First-principles data

Calculations on monoclinic GaAlPSb [Pm] with DFT-LDA yield a theoretical minimum direct energy gap of 0.419 eV.
Calculations on orthorhombic FeCaOS [Cmc2₁] (biaxially strained by -1% in the (001) plane) with vdW-DF-cx yield a highest spin magnetic moment among all atomic sites of 2.951 μ_B.